| compound | case | theory | remark | result |
|---|---|---|---|---|
| amorphous SiO2 with 4.1 OH per nm² | gain peak (mostly the O-H stretch of hydrogen-bonded OH bonded to Si; the lower in wavenumber of 2 such) in the infrared difference spectrum (after less before, reacting groups only, field normal to the surface, 20 cm-1 line width) of the step O-H* + SiMe3(OEt) → O-SiMe2(OEt)* + CH4, 1.5 nm² cell | r2SCAN+rVV10 | such values missed their lab check in r2SCAN+rVV10; one small patch, and a learned potential made the glass; the product may have lower forms | band position (harmonic approximation) 3213 1/cm |
| ferroelectric orthorhombic HfO2 | substitutional nitrogen on the oxygen site neighboring substitutional scandium on the hafnium site (NO–ScHf), charge +3, at a 3-fold site of O, C1 symmetry, local vibrational mode: the highest of 2 | PBEsol at r2SCAN's lattice | its lab check passed, but had no case like this | harmonic wavenumber ν̃ 1098 1/cm |
| bare Si(001)-2×1 | gain peak (mostly the Si-H stretch of SiH3 bonded to Si; the 3rd highest in wavenumber of 3 such) in the infrared difference spectrum (after less before, reacting groups only, field normal to the surface, 20 cm-1 line width) of the step Si2H6(g) → Si2H5* + H* (at neighbouring atoms of two dimers in one row (bare Si and bare Ge)), cell area 2.4 nm² | r2SCAN+rVV10 | the product may have lower forms | band position (harmonic approximation) 2169 1/cm |
| 4H-SiC(0001), with one OH on each top Si atom | band of the O-H stretch of hydrogen-bonded OH bonded to Hf and Si (one mode per cell) at the reacting site after the step O-H* + HfCl4 → O-HfCl3* + HCl, 1.0 nm² cell | r2SCAN+rVV10 | an idealized termination; the product may have lower forms | band position (harmonic approximation) 3510 1/cm; harmonic wavenumber after deuteration (H → D) 2555 1/cm |
| β-Si3N4(10-10) functionalized with NH2 at 4.5/nm² and NH at 4.5/nm² | band of the rock of NH2 bonded to Si (the lower in wavenumber of 2 such; one mode per cell) at the reacting site after the step N-H* + Hf(NMe2)4 → N-Hf(NMe2)3* + HNMe2, cell area 1.3 nm² | r2SCAN+rVV10 | such values missed their lab check in r2SCAN+rVV10; the product may have lower forms | band position (harmonic approximation) 853 1/cm; harmonic wavenumber after deuteration (H → D) 697 1/cm |
| GaN(10-10) surface with each top-layer Ga capped by one NH2 and each top-layer N by one H | band of the antisymmetric N-H stretch of weakly hydrogen-bonded NH2 bonded to Ga (one mode per cell) at the reacting site after the step N-H* + HfCl4 → N-HfCl3* + HCl, cell area 1.0 nm² | rev-vdW-DF2 | the product may have lower forms | band position (harmonic approximation) 3424 1/cm |
| hydroxylated (0001) surface of α-Al2O3 at a bridging OH coverage of 15.3 nm⁻² | band of the bend of OH bonded to two Al (mixed with the bend of OH bonded to two Al and Hf; the highest in wavenumber of 3 such; one mode per cell) at the reacting site before the step O-H* + (O)2HfCl2* → (O)3HfCl* + HCl (earlier: HfCl4 binds at O-H and loses Cl as HCl, then the grafted group loses Cl as HCl to another O-H), cell area 1.4 nm² | r2SCAN+rVV10 | such values missed their lab check in r2SCAN+rVV10 | band position (harmonic approximation) 1054 1/cm; harmonic wavenumber after deuteration (H → D) 792 1/cm |
| bare Ru(0001) | band of the antisymmetric C-H stretch of CH2 bonded to O and Ru (one mode per cell) at the reacting site after the step OMe* → H2C=O* + H* (earlier: OMe is adsorbed alone), 1.0 nm² cell | r2SCAN+rVV10 | such values missed their lab check in r2SCAN+rVV10; the product may have lower forms | band position (harmonic approximation) 3041 1/cm; Morse-corrected vibrational frequency 2902 1/cm; harmonic wavenumber after deuteration (H → D) 2261 1/cm |